First-principles data

* the aqueous cleavage of the Si-Ge bond of Si(OH)2-Ge on an edge of a ten-atom cage cut from silicon and capped with H, as on a (100) face, with Si elsewhere (a cluster model of SiGe) by HF, 3 further explicit waters, etchant at 1 mol/L, associative path: ωB97M-V/SMD//B3LYP-D4 (remark: this method missed its lab check) electronic energy of the exit-channel complex relative to the separated-reactant asymptote -129.1 kJ mol⁻¹
* the aqueous cleavage of the Zr-O bond of Zr(OH)3-OZr(OH)3 (a cluster model of ZrO2) by F⁻, 2 further explicit waters, etchant at 1 mol/L, a path on which the metal first binds the new group: ωB97M-V/SMD//B3LYP-D4 (remark: this method missed its lab check; includes the metal's uptake of water; the metal may hold too few waters; forms with a further bridge, which can be much lower, were left out) electronic energy of the exit-channel complex relative to the separated-reactant asymptote -121.4 kJ mol⁻¹
* aqueous Si(OSiH3)(OH)2-OSiH3 + H3PO4 + H3O⁺ reaction (Si–O cleavage, SiO2 cluster model), 3 further explicit waters, etchant at 1 mol/L, its parts already together, associative path: ωB97M-V/SMD//B3LYP-D4 (remark: this method missed its lab check) electronic energy of the exit-channel complex relative to the separated-reactant asymptote -39.8 kJ mol⁻¹
* H3PO4-facilitated splitting of the Si(OH)3-OB(OH)2 cluster (borosilicate glass model) at its Si-O linkage by a water molecule in aqueous medium, 3 further explicit waters, etchant at 1 mol/L, associative path: ωB97M-V/SMD//B3LYP-D4 (remark: this method missed its lab check) electronic energy of the exit-channel complex relative to the separated-reactant asymptote -46.6 kJ mol⁻¹